Computed values

baddeleyite (ZrO2), Nb–H defect pair (Nb_Zr–H_i), charge +1, spin 1/2, about C1 symmetry, nucleus: H with 1 O at 0.98 Å and 1 Nb at 2.34 Å, part of the defect, 2.34 Å from the atom with the most spin by PBEsol on HSE06 geometries => A_iso(¹H) 16.3 MHz, ¹H anisotropic hyperfine constant b (A∥ = a + 2b) 4.75 MHz, ∫(ρ↑ − ρ↓) dV over the atom's Voronoi cell 0.019 electrons
wurtzite AlN, Hf–H defect pair (Hf_Al–H_i), charge +1, spin 1/2, about Cs symmetry, nucleus: H with 2 Al at 2.00 to 2.01 Å, 4 N at 2.04 to 2.29 Å and 1 Hf at 2.08 Å, part of the defect and with the most spin by PBEsol on HSE06 geometries (remark: this charge is never the stable one) => A_iso(¹H) 876 MHz, ¹H anisotropic hyperfine constant b (A∥ = a + 2b) 3.36 MHz, ∫(ρ↑ − ρ↓) dV over the atom's Voronoi cell 0.445 electrons
zincblende GaAs (space group F-43m), Ga–H defect pair (Ga_As–H_i), charge 0, spin 1/2, about Cs symmetry, nucleus: H with 2 Ga at 1.66 to 1.69 Å, part of the defect, 1.69 Å from the atom with the most spin by DD-PBE0 on HSE06 geometries => A_iso(¹H) -6.34 MHz, ¹H anisotropic hyperfine constant b (A∥ = a + 2b) 3.33 MHz, ∫(ρ↑ − ρ↓) dV over the atom's Voronoi cell 0.042 electrons